DFT results

Within PBE, a (0 0 1)-oriented surface of Co-Cu compound CoCu₂ in I4/mmm, tetragonal (5.6 Å film) is found to have a density of states within about 0.2 eV of the Fermi level of 0.894 states/eV per atom, a spin polarisation near the Fermi level of -60.09 % and a largest spin moment on one atom of 1.656 μB.
A neutral Te-on-Se antisite (site 1 of 4) in TaW3Se4Te4 in P3m1 (36-atom cell) was studied in optB88-vdW, where its density of states within about 0.4 eV of the Fermi level equals 0.227 states/eV per atom.